DFT results

Ba2Sc5In3O2 [I4/mmm] was studied in r2SCAN, where its volume equals 24 Å3/atom.

Within r2SCAN, Ti2NbAl3 [Cmmm] is found to have a shear modulus G of 76 GPa and a Young's modulus of 192 GPa.